NiCu3Ru5 in Imm2, no. 44, (001) plane strained biaxially by +1% / DFT (r2SCAN) / mean density of states in a window of roughly ±0.2 eV centred on EF 0.947 states/eV per atom / strain-induced change in total energy 3.167 meV atom⁻¹ / average in-plane stress (tensile positive) 4.072 GPa
Mn3IrCu2Al3 in P-62m, no. 189, at 12 gigapascals / DFT (r2SCAN) / mass density 8.045 g/cm^3 / average nearest-neighbor distance 2.502 Å / mean Mn-site bond distance (CN = 15) 2.832 Å
IrI3 in C2/m, no. 12 / r2SCAN+rVV10 / incompressibility 24 GPa
Cu2ZnSnSe2Te2 in C2 / hybrid DFT (HSE06) / computed smallest valence-to-conduction band gap at the same k-point 0.579 eV